compound & system & theory & remark & result \\
\hline
the reaction CH3NHCH* → CH3NHC* + H* on Ru(0001) & - & RPBE//rev-vdW-DF2 & - & activation barrier from the adsorbed reactant 0.13 eV \\
CF$_{3}$CO* dissociation into CF$_{3}$* and CO* on O-precovered Rh(111) (6.0 O/nm²) & 1.01 nm² cell & optB88-vdW//rev-vdW-DF2 & the same calculation in rev-vdW-DF2 missed its lab check on clean surfaces' barriers; the layer rearranges into a higher form than its reference, and a lower one may exist & activation barrier from the adsorbed reactant 1.60 eV; reverse activation barrier from the separately adsorbed products 2.55 eV; energy of the transition state less that on the clean surface, both relative to the gas 0.53 eV \\
the reaction CH2C(CH)N* → CHC(CH)N* + H* on Mo(111) & - & rev-vdW-DF2 & this method missed its lab check & activation barrier from the adsorbed reactant 0.84 eV \\